compound; space group; system; measured; method; remark; result
monoclinic Co₃PtSi₈; C2/m; lattice fixed to that of Co₃NiSi₈; -; RPBE; -; density of states within about 0.4 eV of the Fermi energy 0.254 states/eV per atom
monoclinic AlGa₃PAs₃; Pm; -; -; PBE+D3(BJ); doubtful: it includes the strain energy of another functional's geometry; ΔHf -0.35 eV per atom
MnFeNi6; P4/mmm; at 5 GPa; -; PBEsol; -; "lattice parameter a 3.470 Å; unit-cell parameter c 13.92 Å; ρ_calc 9.171 g/cc; mean distance to the closest neighbouring atom 2.444 Å; smallest first-neighbour distance of iron 2.433 Å; maximum first-shell Fe–neighbour separation r_max 2.455 Å"
rhombohedral Al₄Ga₃N₅As₂; R3m; -; -; PET-OMat-S (machine-learned potential); -; volume 14.1 Å³ per atom
monoclinic SnGe₄SiN₈; C2/m; -; -; PBE; -; "lattice parameter a 10.24 Å; lattice parameter b 5.899 Å; unit-cell parameter c 5.954 Å; ρ_calc 6.193 g/cc; mean distance to the closest neighbouring atom 1.949 Å; conventional unit cell angle β 125.0 deg"
Li2NbBiO6; R3; R3 order with 54% unlike pairs; -; PBE; doubtful: it includes the strain energy of another functional's geometry; energy relative to the R3 ordering with 46% unlike pairs 36.32 meV atom⁻¹
orthorhombic AgPbSn; Fmmm; -; -; r2SCAN; -; density of states within about 0.2 eV of the Fermi energy 0.383 states/eV per atom
monoclinic Hf₂TiS₆; C2/m; (001)-plane biaxial strain: +1%; -; PBE+D3(BJ); -; volume 20.7 Å³ per atom
orthorhombic Hf₃TiN₄; Cmmm; (100)-plane biaxial strain: +2%; -; TPSS; -; density of states within about 0.2 eV of the Fermi energy 0.366 states/eV per atom
orthorhombic MoCr₂Sn₆; C222; -; -; SevenNet-l3i5 (machine-learned potential); -; ΔHf 0.33 eV per atom
tetragonal Ba₂HfO₄; I4/mmm; at a pressure of 8 GPa; -; PBE; -; "lattice parameter a 4.112 Å; unit-cell parameter c 13.31 Å; ρ_calc 7.631 g/cc; mean distance to the closest neighbouring atom 2.220 Å; maximum first-shell Ba–neighbour separation r_max 2.910 Å; (V − V0)/V0 -6.049 %"
rhombohedral SnHfGe₂; R3m; -; -; PBE; -; frequency of the lowest Γ-point optical mode (negative values denote imaginary frequencies) 20.66 cm⁻¹
In2SeS; -; sheet; -; HSE06@PBE; doubtful; electron affinity 4.51 eV
wurtzite ZnS; P63mc; -0.5% biaxial strain in the (0001) plane; unstrained ZnS (2H, P63mc): band gap = 3.91 eV (2 K, gap at Gamma); HSE06@PBE; -; calculated bandgap energy 3.23 eV
rhombohedral BaAl₂HfO₆; R32; -; -; SevenNet-0+D3(BJ) (machine-learned potential); without LO-TO splitting; highest-frequency Γ mode without LO–TO splitting 784 cm⁻¹
tetragonal Fe₂PtPd; P4/mmm; AFM, alternating (100) planes; -; PBEsol; -; "unit-cell parameter c 3.877 Å; ρ_calc 12.94 g/cc; mean distance to the closest neighbouring atom 2.621 Å"
monoclinic InPS₂Te₂; C2; -; -; PBE+D3(BJ); doubtful: the gap is so narrow that the bands may be inverted; conduction-band effective mass 0.36 m₀
NaLiCl2; P4/mmm; -; -; PBEsol; -; static εr 57.0
tetragonal GeSnO₄; P4̄2₁m; -; -; PBEsol; -; calculated direct band gap 0.950 eV
Fe2GeS2Se; Pc; -2.4% uniaxial strain along [001]; -; PET-OMAD-S (machine-learned potential); -; volume 13.9 Å³ per atom
rhombohedral WMoS₄; R3m; +1% [112̄0] uniaxial strain; -; PBE+D3(BJ); -; volume 17.4 Å³ per atom
AuBiIn; F-43m; -; -; r2SCAN; doubtful: it includes the strain energy of another functional's geometry; ΔHf -0.07 eV per atom
trigonal WMoS₂Se₂; P3m1; +2% (0001) biaxial strain, out-of-plane dimension fixed; -; GFN1-xTB (tight binding); without LO-TO splitting; highest-frequency Γ mode without LO–TO splitting 408 cm⁻¹
orthorhombic Cs₂Ca₂Cl₅Br; Cmmm; -; -; RPBE; -; conduction-band effective mass 0.75 m₀